Simulation summary

We ran vdW-DF2 on an As-on-S substitution (site 1 of 3) in Hf2S3Se (No. 156) (sublattice concentration 1/12) (remark: doubtful) and found that its net spin moment of the cell is 0.310 μB and its largest spin moment on one atom is 0.123 μB.
When Sn substituting for W (site 1 of 3) in W2N3 (Cm) (1 in 12) is calculated with HSE12s (remark: doubtful: the average over energy may be far from the value at the Fermi level itself, and can even change the other way), the density of states within about 0.4 eV of the Fermi level is 0.134 states/eV per atom.
When a Pb-on-Al substitution in Al2O3 (No. 60) (sublattice concentration 1/16) is calculated with PBEsol (remark: doubtful: the cell isn't fully relaxed), the substitution energy is 7.9 eV.
When a Hg-on-Ga substitution in Al3Ga2NiSc3 (No. 157) (sublattice concentration 1/6) is calculated with HSE06 (remark: doubtful: it includes the strain energy of another functional's geometry), the substitution energy is 0.8 eV.
We ran r2SCAN on a (11-20) slab of Mg6Pd2Zn (No. 164) (9.2 Å thin film) and found that its surface energy is 0.9 J/m².
When a 2D sheet of Ca2I6Pb (No. 162) (3-layer) is calculated with rVV10, the electron effective mass is 0.69 electron masses.
When a Te-on-Se substitution (site 2 of 3) in HfPt2S3Se3 (No. 156) (sublattice concentration 1/12) is calculated with HSE06+D3(BJ), the computed widest gap near the Fermi level is 0.551 eV and the computed gap between filled and empty levels is 0.551 eV.
When a Nb-on-W substitution (next to 11 Pd and 1 W) in Pd13W3 (No. 38) (sublattice concentration 1/6) is calculated with PBEsol, the substitution energy is -1.3 eV.
We ran HSE06 on a (10-10) slab of AgHfZn (No. 189) (20.1 Å thin film) and found that its density of states within about 0.2 eV of the Fermi level is 0.547 states/eV per atom.
We ran WC on a neutral Al-on-P antisite (next to 3 Al and 1 Ga) in GaAl3P3As (Pm) (32-atom cell) (remark: doubtful: the moment doesn't fit the electron count, so bands are partly filled on this k-mesh) and found that its computed gap between filled and empty levels is 0.000 eV.
When Sc8RuPtPd4Zn2 (C2/m) is calculated with HISS, the computed band gap is 0.0 eV.
When a Ge-on-Sb substitution (site 4 of 6) in a sheet of SSb2SeTe (sublattice concentration 1/18) is calculated with HSE06 (remark: doubtful: the cells may differ in a second way, such as a distortion that only some of them made, so their differences needn't come from the stated change), the work function is 5.7 eV.
When a (100) slab of Fe7Mn (No. 139) (5.9 Å thin film) is calculated with HSE06 (remark: doubtful: it includes the strain energy of another functional's geometry), the surface energy is 1.9 J/m².
When a neutral vacancy on the Cu sublattice in CuO5Ti2 (No. 15) (32-atom cell, chemical potentials of the pure elements) is calculated with vdW-DF-cx (remark: doubtful: it includes the strain energy of another functional's geometry), the formation energy is 1.9 eV.
When a Cd-on-Ir substitution in IrO6Sr4 (No. 167) (sublattice concentration 1/4) is calculated with r2SCAN, the lattice constant a is 9.855 Å, the lattice constant c is 11.88 Å, the mean distance from the doped site to its 6 nearest neighbours is 2.316 Å and the change in volume per atom is 2.400 %.
We ran PET-MAD-S 1.6 (machine-learned potential) on HKNaP (No. 156) and found that its bulk modulus is 20 GPa.
When BCaRu2Zn2 (No. 123) is calculated with HSE06, the density of states within about 0.4 eV of the Fermi level is 0.456 states/eV per atom.
When the (101) surface of Ti2Ru3Al (P4/mmm) (8.6 Å film) is calculated with LDA, the work function is 3.9 eV.
We ran HSE12s on a (100)-oriented film of CoSn2 (around 13 angstroms thick, outermost tin swapped out for germanium) and found that its density of states within about 0.2 eV of the Fermi level is 0.423 states/eV per atom.
When Ti5V7 (P-3m1) is calculated with PET-OMat-S (machine-learned potential), the elastic constant C44 is 7.75 GPa, the Poisson's ratio (Hill average) is 0.444, the longitudinal speed of sound in a polycrystal is 5.125 km/s, the transverse speed of sound in a polycrystal is 1.631 km/s and the elastic Debye temperature is 223.0 K.
We ran r²SCAN+D3(BJ)+SOC on the (110) surface of Cs3IrH6 (Fm-3m) (12.7 Å film) and found that its surface energy is 0.4 J/m².
When BiIrSbZr6 (No. 174) is calculated with SCAN (remark: doubtful: it includes the strain energy of another functional's geometry), the energy of mixing from Zr6IrSb2 and Zr6IrBi2 in the P-62m structure is -1.074 meV/atom.
When a neutral Al antisite on the Cu site (11-fold site) in Al2Cu3Ti (No. 194) (48-site supercell) is calculated with r2SCAN, the mean outward shift of the defect site's first shell of neighbours is 0.044 Å and the largest shift of a host atom is 0.281 Å.
When CrN3TiW (No. 156) is calculated with PBEsol+DMFT, the largest lasting moment of a d shell in the paramagnet is 0.839 μB and the largest instantaneous moment of a d shell is 2.089 μB.